First-principles data

With PBEsol+U, we obtain for calcium pyrovanadate (Ca2V2O7) (C2/m, #12) an electron effective mass m* of 1.85 m0.

Calculations on the (100) facet of barium silver oxide Ba2AgO4 (I4/mmm, #139) (10.3 Å film) with PBEsol yield a surface energy of 0.83 J m⁻².

With AM05, we obtain for an Ag atom occupying an In lattice site in monoclinic indium niobate (25% Ag) (remark: doubtful: the moment doesn't fit the electron count, so bands are partly filled on this k-mesh) a M_tot per cell of 1.895 μB and a maximum atom-resolved spin moment of 0.656 μB.

With PBEsol, we obtain for the (11-20) facet of C2GeNb4Si (P-6m2, #187) (4.8 Å film) a surface energy of 2.58 J m⁻².

With PBEsol, we obtain for Ag3PSe4 (I-42m) a highest Gamma-point phonon wavenumber of the calculated cell of 366.5 1/cm.

With AM05, we obtain for the neutral O interstitial in AsHSr (R3m, #160) (48-atom cell, from the pure elements) (remark: doubtful: it includes the strain energy of another functional's geometry) an E_form of -2.08 eV.

Calculations on a sheet of Mo3S2Se8W2 (Cm, #8) (1 layer) with r2SCAN+D3(BJ)-ATM yield a cleavage energy Ecl of 0.32 J m⁻².

Calculations on the (11-20) facet of intermetallic Sr4HgPb2 (R-3m, #166) (8.5 Å film) with HSE12 yield a valence band maximum below the vacuum level of 3.13 eV.

With r2SCAN, we obtain for the (010) surface of In3AsS2 (Immm) (11.1 Å film) a surface energy of 0.30 J m⁻².

Calculations on the calcium palladium platinum oxide Ca2PdPtO6 (P312, #149) with optB88-vdW (remark: doubtful) yield an electron effective mass m* of 1.63 m0.

Calculations on the (100) facet of Cd3S4Se2Zn3 (C2, #5) (18.1 Å film) with HSE06 yield an average nearest-neighbor distance ⟨dNN⟩ of 2.405 angstrom, a vertical distance between the film's topmost and bottommost nuclei of 16.90 angstrom and a smallest interatomic separation of 2.272 angstrom.

With PBEsol, we obtain for intermetallic Hf5Zn (P4/mmm, #123) (remark: without LO-TO splitting) a highest-frequency Γ mode without LO–TO splitting of 172 1/cm.